Calculations on a (10-11) slab of hexagonal RuScGe [No. 189] with r²SCAN yield a surface energy of 1.97 J/m2.
Calculations on a (210) slab of orthorhombic NiMoB2 [No. 62] (no spin) with r²SCAN yield a surface energy of 2.57 J/m2.
Calculations on a (211) slab of cubic IrMnHf2 [No. 225] (no spin) with r²SCAN yield a surface energy of 2.83 J/m2.
Calculations on a (101) slab of monoclinic ZrHf3N2 [No. 6] with r²SCAN yield a surface energy of 2.33 J/m2.
Calculations on a (02-21) slab of rhombohedral SnMo3Nb3Ge [No. 146] with r²SCAN yield a surface energy of 2.49 J/m2.
Calculations on a (331) slab of cubic Zn6RhMn [No. 225] with r²SCAN yield a surface energy of 1.31 J/m2.
Calculations on a (0001) slab of trigonal ZnLi2S2 [No. 156] with r2SCAN+rVV10 yield a surface energy of 0.44 J/m2.
With r²SCAN, we obtain for the (015) surface of Sr3Ga8 [Immm] a surface energy of 0.85 J/m2.
Calculations on a (010) slab of triclinic CuS2Br6 [No. 2] with r2SCAN+rVV10 yield a surface energy of 0.16 J/m2.
Calculations on the (310) surface of Cd2Sn2As3P [C2] with r²SCAN yield a surface energy of 0.64 J/m2.
Calculations on a (012) slab of orthorhombic BeO2H2 [No. 19] with r²SCAN yield a surface energy of 0.75 J/m2.
With r²SCAN, we obtain for a (210) slab of orthorhombic AlPdY [No. 62] a surface energy of 1.31 J/m2.
Calculations on a (311) slab of orthorhombic Y2Ca2O5 [No. 64] with r²SCAN (remark: perhaps lowered by a distortion) yield a surface energy of 1.28 J/m2.
Calculations on a (102) slab of tetragonal Cu2YSi2 [No. 139] with GGA-PBEsol yield a surface energy of 1.70 J/m2.
Calculations on a (121) slab of monoclinic RuMgLaBaO6 [No. 8] with r²SCAN (remark: may be polar) yield a surface energy of 1.34 J/m2.
Calculations on a (21-30) slab of AlB2-type USi2 with r²SCAN yield a surface energy of 1.17 J/m2.